Computed values

Within CHGNet 0.3.0 (machine-learned potential), the (100) surface of Pd4S [P-421c] (10.4 Å film) is found to have a surface energy per unit area of 0.67 J/m².

monoclinic Ga₄AlAs₅(112̄0) [Cm] (4.0 Å thick film) was studied in LDA (remark: doubtful: it includes the strain energy of another functional's geometry), where its surface energy per unit area equals 0.71 J/m².

Within PBE, the (11-20) surface of InAuNiSn [P3m1] (4.1 Å film) (remark: doubtful: it includes the strain energy of another functional's geometry) is found to have a surface energy per unit area of 0.79 J/m².

Within PBEsol, the (010) surface of TaNbW2Mo2 [Amm2] (9.0 Å film) is found to have a surface energy per unit area of 3.06 J/m².

Within rVV10, the (11-20) surface of LuTe [P63/mmc] (10.0 Å film) (remark: doubtful: it includes the strain energy of another functional's geometry) is found to have a surface energy per unit area of 0.92 J/m².

Experimentally, ZrO2 (monoclinic, P21/c) has a mean surface energy of 1.9 J/m² (surface enthalpy, derived from experimental data). m-zirconia(0 1 0) (7.8 Å thick film) was studied in rigid-ion Morse (force field) (remark: doubtful: the cell's symmetry or starting geometry may have kept it from a lower structure), where its surface energy per unit area equals 3.82 J/m².

Within PBEsol, tetragonal Ta₅As₄(1 1 0) [I4/m] (6.9 Å thick film) is found to have a surface energy per unit area of 1.15 J/m².

Within PBE+D3(BJ), orthorhombic Al₅NP₄(1 0 0) [Imm2] (5.6 Å thick film) (remark: doubtful: it includes the strain energy of another functional's geometry) is found to have a surface energy per unit area of 1.22 J/m².